Computed values

With r²SCAN+U, we obtain for CaVF$_{4}$ (C2/c) a Ca-projected mean phonon frequency of 231 cm^-1, a V-projected mean phonon frequency of 239 cm^-1 and a F-projected mean phonon frequency of 282 cm^-1.
Calculations on WO2F (C2/c) with r²SCAN+U yield a W-projected mean phonon frequency of 199 cm^-1, an O-projected mean phonon frequency of 447 cm^-1 and a F-projected mean phonon frequency of 307 cm^-1.
With r2SCAN, we obtain for FeV$_{2}$Se$_{4}$ (Cm) a Fe-projected mean phonon frequency of 156 cm^-1, a V-projected mean phonon frequency of 195 cm^-1 and a Se-projected mean phonon frequency of 156 cm^-1.
With r²SCAN+rVV10, we obtain for CdZn$_{3}$Se$_{4}$ (Amm2) a Cd-projected mean phonon frequency of 109 cm^-1, a Zn-projected mean phonon frequency of 143 cm^-1 and a Se-projected mean phonon frequency of 159 cm^-1.
With r2SCAN, we obtain for orthorhombic Cu2GeSe3 (Imm2) an average phonon wavenumber of 148 cm^-1, a Debye characteristic temperature from the first moment of the phonon spectrum of 284 K, a width of the widest forbidden frequency range between phonon bands of 19 cm^-1, a zero-point vibrational energy of 27.5 meV/atom and a constant-volume specific heat capacity at 298 K of 0.326 kJ/(kg K). In the lab, Cu2GeSe3 (Imm2) shows a Debye temperature of 168 K.
Calculations on Mo2Te3Se (P-6m2) with r²SCAN+rVV10 yield a Mo-projected mean phonon frequency of 210 cm^-1, a Te-projected mean phonon frequency of 139 cm^-1 and a Se-projected mean phonon frequency of 175 cm^-1.
Calculations on thallium formate (Pnna) with r2SCAN yield a Tl-projected mean phonon frequency of 49 cm^-1, a H-projected mean phonon frequency of 1579 cm^-1, a C-projected mean phonon frequency of 881 cm^-1 and an O-projected mean phonon frequency of 422 cm^-1.
With r2SCAN, we obtain for Mg$_{2}$ZnF$_{6}$ (P$\bar{3}$m1) a Mg-projected mean phonon frequency of 349 cm^-1, a Zn-projected mean phonon frequency of 182 cm^-1 and a F-projected mean phonon frequency of 311 cm^-1.